- ordered FeSbSe0.75S0.25 in P1, No. 1: HSE mean distance from S to its 3 nearest neighbours 2.254 Å
- CoAg3Al3 in R3m, No. 160: EAM (force field) (remark: without LO-TO splitting) top optical phonon 278 cm⁻¹
- Sr4SbBr5(010) surface in C2/m, No. 12, 9.2 Å thin film: HSE electron affinity 2.45 eV
- RuIr3(11-20) surface in R-3m, No. 166, 4.0 Å thin film: r²SCAN mean distance to the nearest neighbour 2.531 Å, distance between the film's outermost nuclei 2.507 Å, shortest distance between two atoms 2.440 Å
- CoPt2Ni9 in P-3m1, No. 164: r²SCAN net moment 0.81 μB per atom
- M-type GdTaO4(110) surface, 4.8 Å thin film: GGA-PBEsol mean distance to the nearest neighbour 1.963 Å, distance between the film's outermost nuclei 3.691 Å, shortest distance between two atoms 1.858 Å
- CaAgZn4 in F-43m, No. 216, scandium replacing calcium, 1 of 4 replaced: GGA-PBEsol density of states within about 0.4 eV of the Fermi level 0.424 states/eV per atom
- Pt3In in I4/mmm, (100) surface, 8.1 Å film: MS-B86bl density of states within about 0.2 eV of the Fermi level 0.833 states/eV per atom